Computed values

| compound | space group | system | functional | remark | energy of substitution [eV] |
|---|---|---|---|---|---|
| C1 V2 | P-3m1 | substitutional phosphorus on the carbon site (P_C), 1 out of 9 | r2SCAN+rVV10 | - | 1.91 |
| Ag3 Al2 Cu2 | R3m | substitutional iron on the copper site (Fe_Cu) (next to 6 Ag and 6 Cu), 1 out of 8 | MACE-MPA-0 (machine-learned potential) | - | 1.04 |
| Mg2 Pb4 S3 Se3 | P1 | substitutional chlorine on the sulfur site (Cl_S) (site 2 of 3), 1 out of 6 | GAM | doubtful: it includes the strain energy of another functional's geometry | -0.27 |
| C5 Ta2 Zr4 | C2/m | substitutional germanium on the carbon site (Ge_C) (site 2 of 3), 1 out of 15 | MS-B86bl | doubtful: it includes the strain energy of another functional's geometry | 2.78 |
| V2Pt2S3Se5 | P1 | Sb substituting for V (next to 3 S and 3 Se), 1 in 4 | BEEF-vdW | doubtful: it includes the strain energy of another functional's geometry | 1.95 |
| Y4As3Te | Pmmm | I substituting for Te, 1 in 4 | LDA | doubtful: it includes the strain energy of another functional's geometry | 0.66 |
| BaY2O4 | Fd-3m | Cs substituting for Ba, 1 in 8 | GGA-PBEsol | - | 4.93 |
| In4P2AsSb | I-4 | Se substituting for As, 1 in 5 | optB88-vdW | doubtful: it includes the strain energy of another functional's geometry | -0.43 |
| Ga3 N8 Sc5 | P2/m | substitutional indium on the gallium site (In_Ga) (site 2 of 2), 1 out of 6 | PET-OMAD-S+D3(BJ) (machine-learned potential) | - | 0.95 |
| Ca1 Mg1 Y2 | P4mm | substitutional zirconium on the calcium site (Zr_Ca), 1 out of 8 | SG4 | - | 0.79 |
| As1 Ga3 P1 Sb1 | P2_1 | substitutional tin on the antimony site (Sn_Sb), 1 out of 8 | HSE | doubtful | 1.10 |
| Ca2IrCuN | P4/mmm | Sb substituting for Ir, 1 in 6 | r²SCAN | - | 1.67 |
| Hg3 Se4 Tl2 | C2/c | substitutional indium on the thallium site (In_Tl), 1 out of 8 | GGA-PBEsol | - | 0.18 |
| Al2 Cu5 Ni1 | Fddd | substitutional zinc on the aluminum site (Zn_Al), 1 out of 8 | GGA-PBEsol | - | 0.68 |
| S2 Ti1 | I4_1/amd | substitutional selenium on the sulfur site (Se_S), 1 out of 32 | AM05 | doubtful: it includes the strain energy of another functional's geometry | 0.33 |
| Ag1 Al1 Se4 Sn1 | Imma | substitutional mercury on the aluminum site (Hg_Al), 1 out of 4 | r²SCAN | - | 2.72 |